Calculated properties

Calculations on an ordered monolayer of the phosphonic acid C6H6F9O3P (R-PO(OH)2 → RPO3H* + H*, R = 1H,1H,2H,2H-perfluorohexyl, H* on a surface anion) on bare monoclinic ZrO2(-111) (3.38 molecules per nm², 3 per cell) with BEEF-vdW on rev-vdW-DF2 geometries (remark: this kind of calculation missed its lab check; such changes were mostly too negative) yield a work function change upon coating (vacuum level shift, no band bending) of 0.58 eV. With optB88-vdW on rev-vdW-DF2 geometries, we obtain for an ordered monolayer of the thiol C6H6S (R-SH → RS* + H*, R = phenyl, H* on a surface anion) on unmodified AlN (101̄0) surface (molecular coverage 3.24 nm⁻², 1 per periodic cell) (remark: this kind of calculation missed its lab check; such changes were mostly too negative) a work function change upon coating (vacuum level shift, no band bending) of -0.45 eV. Calculations on an ordered monolayer of the carboxylic acid C5H10O2 (R-COOH → RCOO* + ½ H2, R = butyl) on unmodified RuAl (110) surface (molecular coverage 3.19 nm⁻², 2 per periodic cell) with BEEF-vdW on rev-vdW-DF2 geometries (remark: this kind of calculation missed its lab check; r2SCAN+rVV10's magnetism here may be an artefact; such changes were mostly too negative) yield a change in work function after coating (Δφ) of -1.05 eV. With optB88-vdW on rev-vdW-DF2 geometries, we obtain for an ordered monolayer of the alcohol C10H5F17O (R-OH → RO* + ½ H2, R = 1H,1H,2H,2H-perfluorodecyl) on bare Al(111) (2.9 molecules per nm², 1 per cell) (remark: this kind of calculation missed its lab check; such changes were mostly too negative; noisy by about 0.05 eV; a thicker slab binds a little more weakly) a change in work function after coating (Δφ) of -0.64 eV. With r2SCAN+rVV10 on rev-vdW-DF2 geometries, we obtain for an ordered monolayer of the carboxylic acid C11H5F17O2 (R-COOH → RCOO* + ½ H2, R = 1H,1H,2H,2H-perfluorodecyl) on (110) face of bare tungsten (molecular coverage 3.54 nm⁻², 1 per periodic cell) (remark: this kind of calculation missed its lab check; such changes were mostly too negative; a carboxylate has bent over, and binds through its carbon too) a change in work function after coating (Δφ) of 0.48 eV. With optB88-vdW on rev-vdW-DF2 geometries, we obtain for an ordered monolayer of the amine C6H7N (R-NH2 → RNH2*, R = phenyl) on (101̄0) face of bare ruthenium (molecular coverage 4.36 nm⁻², 2 per periodic cell) (remark: this kind of calculation missed its lab check; such changes were mostly too negative; noisy by about 0.05 eV) a change in work function after coating (Δφ) of -2.18 eV. Calculations on an ordered monolayer of the thiol C6H5F9S (R-SH → RS* + ½ H2, R = 1H,1H,2H,2H-perfluorohexyl) on bare TiN(100) (3.74 molecules per nm², 2 per cell) with BEEF-vdW on rev-vdW-DF2 geometries (remark: this kind of calculation missed its lab check; such changes were mostly too negative) yield a change in work function after coating (Δφ) of 2.67 eV.